## amorphous multicomponent oxide with In, Ga and Zn cations in a mole ratio of 3:2:1, In atom (neighbours O at 2.14, 2.14, 2.15, 2.40 and 2.49 Å; H at 1.80 Å; nearest metal In at 3.16 Å; 1.8 Å from the defect) at an O vacancy holding one H (charge +1; as H on metal; the missing O was bonded to 3 In; nearest metals In at 2.0 Å, In at 2.5 Å, In at 3.2 Å, In at 3.3 Å and Ga at 3.5 Å)
r²SCAN results
remark: not checked against measurements; a learned potential made the glass; without the cell's charged background, about 0.2 eV higher per unit of positive charge; with the core hole its sign may differ
In 1s XPS binding energy shift (initial-state approximation) referenced to the mean of all In sites in the defect-free film: 0.18 eV
initial-state ΔBE(In 1s) vs. the same atom without the defect: 0.34 eV